Calculated properties

Calculations on AgGe₃S₈F₄₈ in C2/m with r²SCAN+rVV10 (remark: the magnetic order is undecided) yield a maximum local magnetic moment of 0.33 μB, a volume magnetization μ_0M of 0.01 T and an energy by which FM order is favored over the best competing order of 0.0 meV per magnetic atom.
Calculations on the point defect Co_Ga in La₃Ga₅O₁₂ in Ia3̄d with the study of a defect (r²SCAN, against HSE06's band edges) yield an E_f(defect) at E_F = (E_V + E_C)/2 for the most favorable chemical potentials of 0.65 eV and a defect formation energy E_f (most stable site, E_F at mid-gap, growth conditions favoring the defect) of 0.58 eV.
Calculations on Ca₂ZnP₂ in Cmc2₁ with r²SCAN yield a G-modulus of 38 GPa and an elastic modulus of 94 GPa.
Calculations on HfTa₅Mo₆ in Immm with r²SCAN yield a total magnetic moment per atom of 0.0 μB/atom.
With r²SCAN, we obtain for Ti₃Sn in Cmcm a bulk modulus B_0 of 110 GPa.
Calculations on the (231) surface of Ta2V3Si3 in Ibam with r²SCAN yield a work function of 4.3 eV.
Calculations on MgHfO₃ in R3̄ with r²SCAN+rVV10 yield an E_f of -3.5 eV per atom.
Calculations on Mg₁₅Hf₄₈ZnN₁₆ in Fmm2 with r²SCAN yield a G-modulus of 79 GPa and an elastic modulus of 196 GPa.
With r²SCAN, against HSE06's band edges, we obtain for the point defect Cr_Ge in Ag₂CdGeS₄ in Pna2₁ a donor ionization energy of 1.54 eV, an acceptor ionisation energy (E_A − E_V) of 1.60 eV and an ionization energy of the deepest defect level, measured from the nearer band edge of 0.46 eV.
Calculations on BaSrZrNbO₆(311) in F4̄3m with r²SCAN+rVV10 yield a specific surface energy of 1.6 J/m^2.
Calculations on rutile SnO2 in P42/mnm with the study of doping limits (r²SCAN, against HSE06's band edges) yield a p-type doping limit above the VBM of 0.58 eV and an n-type pinning energy below the CBM of -2.52 eV.
With r²SCAN, against HSE06's band edges, we obtain for interstitial N in Pb5Zr2Ti3O15 in Pmm2 a donor ionization energy of 2.04 eV, an acceptor ionisation energy (E_A − E_V) of 1.44 eV and an ionization energy of the deepest defect level, measured from the nearer band edge of 1.44 eV.
Calculations on Dy₂ThRu in Pnma with r²SCAN yield a G-modulus of 30 GPa and an elastic modulus of 77 GPa.
Calculations on wolframite-type ScNbO4 in P2/c with Slack's formula on r²SCAN's elastic constants yield a lattice thermal conductivity at 300 K from the Slack model of 6.4 W/(m·K).
With RPBE, we obtain for Nb₃Mo₃Al₂(101̄1) in R32 a C adsorption energy (RPBE) of 1.22 eV.
With r²SCAN, we obtain for Bi₂InO₄F in P4/mmm an atomic volume of 15 A^3/atom.
With HSE06, we obtain for MoO(SO₄) in P4/n an E_f of -1.5 eV per atom.
Calculations on the point defect Bi_S in Sr₂ZnS₃ in Pnma with the study of a defect (r²SCAN, against HSE06's band edges) yield an E_f(defect) at E_F = (E_V + E_C)/2 for the most favorable chemical potentials of 1.78 eV.
With r²SCAN+rVV10, we obtain for the (11-21) surface of Ta2Mo3Si in P63/mmc a specific surface energy of 3.1 J/m^2.
With r²SCAN, we obtain for Ag₇Te₂Se₂(021) in Cm a specific surface energy of 0.1 J/m^2.
Calculations on Al₃₁Ge₁₆SbTe₁₆ in P2 with HSEsol yield a bandgap calculated with spin–orbit coupling (SOC) of 0.81 eV, a mass per unit volume of 4.09 g/cm^3 and an energy above the convex hull of competing phases of 36 meV atom⁻¹.
Calculations on elpasolite Rb₂NaYF₆(110) with r²SCAN yield a specific surface energy of 0.4 J/m^2.
Calculations on Ti₅Si₄ in Pnma with GGA-PBEsol yield a mass per unit volume of 4.39 g/cm^3, an energy above the convex hull of competing phases of -17 meV atom⁻¹ and a D(E_F) of 0.54 per eV per atom. In the lab, Ti5Si4 (tetragonal, P41212) shows a density of 4.25 g/cm³.
Calculations on ScTl₃ in Pm3̄m with r²SCAN yield an atomic volume of 25 A^3/atom.
With HSE06, we obtain for PtSnO₄ in I4₁md a total magnetic moment per atom of 0.0 μB/atom.
With r²SCAN, we obtain for AuInO₂(112̄0) in P6₃/mmc a specific surface energy of 1.0 J/m^2.
With r²SCAN, we obtain for Fe3GaAl in R-3m a lowest energy change on exchanging the positions of two dissimilar atoms of -0.04 eV.
Calculations on Cu6CdO8 in Fm-3m with r²SCAN yield a calculated E_g of 0.0 eV.
With HSE06, we obtain for Ca₃NF₃ in Pm3̄m a total magnetic moment per atom of 0.0 μB/atom.
Calculations on Ag₂MgSiS₄ in Pc with HSE06 yield a calculated E_g of 3.1 eV.
With HSE06 with spin-orbit coupling where it matters, at 300 K, we obtain for Cd₂ZnSe₃ in Imm2 a density of states effective mass of holes calculated with the HSE06 hybrid functional of 0.66 m₀.
Calculations on interstitial Ni in Zr2AlC MAX phase in P63/mmc with r²SCAN yield a Ni–host binding energy for a single guest atom of 1.02 eV, a volume change on inserting one Ni atom of 1.9 Å^3 and a Δμ_tot of the cell upon incorporation of a single Ni atom of 0.00 μB.